Computed values

Task: estimate the r2SCAN+U result for BaCr$_2$(P$_2$O$_7$)$_2$ (space group P-1, no. 2) (calculated at 600 K).
Answer: wavenumber below which modes carry 50% of the heat in a polycrystal with 100 nm grains 97 cm^-1 and wavenumber below which modes carry 90% of the heat in a polycrystal with 100 nm grains 369 cm^-1

Q: What does r²SCAN give for Zr$_3$Ni$_4$Bi$_2$Sb$_2$ (space group I-42m, no. 121) (calculated at 300 K)?
A: The wavenumber below which modes carry 50% of the heat in a polycrystal with 100 nm grains is 65 cm^-1 and the wavenumber below which modes carry 90% of the heat in a polycrystal with 100 nm grains is 145 cm^-1.

Q: What does r2SCAN+rVV10 give for Ge$_2$TeS$_2$ (space group Cc, no. 9) (calculated at 600 K)?
A: The wavenumber below which modes carry 50% of the heat in a polycrystal with 100 nm grains is 23 cm^-1 and the wavenumber below which modes carry 90% of the heat in a polycrystal with 100 nm grains is 108 cm^-1.

Q: What does r²SCAN give for MgZnS$_2$ (space group Pna2$_1$, no. 33) (calculated at 600 K)?
A: The wavenumber below which modes carry 50% of the heat in a polycrystal with 100 nm grains is 62 cm^-1 and the wavenumber below which modes carry 90% of the heat in a polycrystal with 100 nm grains is 149 cm^-1.

Q: What does r²SCAN give for TmPtSb (space group F-43m, no. 216) (calculated at 600 K)?
A: The wavenumber below which modes carry 50% of the heat in a polycrystal with 100 nm grains is 66 cm^-1 and the wavenumber below which modes carry 90% of the heat in a polycrystal with 100 nm grains is 131 cm^-1.

Q: What does r2SCAN+U give for VO (space group Pmmn, no. 59) (calculated at 600 K)?
A: The wavenumber below which modes carry 50% of the heat in a polycrystal with 100 nm grains is 164 cm^-1 and the wavenumber below which modes carry 90% of the heat in a polycrystal with 100 nm grains is 274 cm^-1.

Task: estimate the r2SCAN+rVV10 result for LaAgSnSe3 (space group P21/m) (at 300 K).
Answer: wavenumber below which modes carry 50% of the heat in a polycrystal with 100 nm grains 34 cm^-1 and wavenumber below which modes carry 90% of the heat in a polycrystal with 100 nm grains 117 cm^-1

Q: What does r²SCAN give for Ba2ZnRhO6 (space group Fm-3m) (at 300 K)?
A: The wavenumber below which modes carry 50% of the heat in a polycrystal with 100 nm grains is 88 cm^-1 and the wavenumber below which modes carry 90% of the heat in a polycrystal with 100 nm grains is 385 cm^-1.

Task: estimate the r²SCAN result for ZnS (space group P6$_3$mc, no. 186) (calculated at 300 K).
Answer: wavenumber below which modes carry 50% of the heat in a polycrystal with 100 nm grains 74 cm^-1 and wavenumber below which modes carry 90% of the heat in a polycrystal with 100 nm grains 140 cm^-1

Q: What does r2SCAN+U give for Y$_5$Mo$_2$O$_{12}$ (space group Pmn2$_1$, no. 31) (calculated at 300 K)?
A: The wavenumber below which modes carry 50% of the heat in a polycrystal with 100 nm grains is 77 cm^-1 and the wavenumber below which modes carry 90% of the heat in a polycrystal with 100 nm grains is 240 cm^-1.

Task: estimate the r²SCAN result for NASICON-type NaZr$_2$(PO$_4$)$_3$ (calculated at 300 K).
Answer: wavenumber below which modes carry 50% of the heat in a polycrystal with 100 nm grains 75 cm^-1 and wavenumber below which modes carry 90% of the heat in a polycrystal with 100 nm grains 263 cm^-1

Q: What does r²SCAN give for InIrO$_4$ (space group P2/c, no. 13) (calculated at 600 K)?
A: The wavenumber below which modes carry 50% of the heat in a polycrystal with 100 nm grains is 81 cm^-1 and the wavenumber below which modes carry 90% of the heat in a polycrystal with 100 nm grains is 210 cm^-1.